DFT results

periclase (magnesium oxide), (110) surface, film thickness 4.5 Å by GGA-PBE → calculated band-gap energy 1.34 eV; vs experiment: bulk MgO (Fm-3m): band gap 7.8 eV (direct)
AlGa₃B₄N₄As₄ (space group P6̄m2) by MACE-MPA-0+D3(BJ) (machine-learned potential) → heat of formation 0.05 eV atom⁻¹
K₂Na₂H₄SeS₃ (space group Cm) by GGA-PBE → hole effective mass (harmonic mean over directions) 0.978 m_0, mixing enthalpy with respect to Pm KNaH₂S₂ and Pm KNaH₂Se₂ 0.347 meV atom⁻¹
TiVO₄ (space group Cmmm), v_O[0] defect (next to 2 Ti and 1 V), supercell of 24 atoms by GGA-PBEsol → density of states within about 0.4 eV of the Fermi energy 0.483 states/eV per atom, spin polarization near EF 80.02 %, net μ_spin per cell 5.997 Bohr magnetons, largest on-site spin moment 1.039 Bohr magnetons
Co2Al5 (space group P63/mmc), neutral Al-on-Co antisite (6-fold site), 28-atom cell, Co-rich by DFT-LDA (remark: doubtful: it includes the strain energy of another functional's geometry) → energy of formation 4.19 eV
KCd₄P₃ (space group R3̄m), Ag_Cd defect (3-fold site), 25% Ag doping, -3% biaxial strain in the (0001) plane by DFT-LDA (remark: doubtful) → net μ_spin per cell 0.000 Bohr magnetons, largest on-site spin moment 0.000 Bohr magnetons
ditantalum silicide (space group I4/mcm) by GGA-PBE → mean atomic volume 16.2 A^3/atom
Hf₄S₃Te₅, two-dimensional structure by GGA-PBE → WF 4.84 eV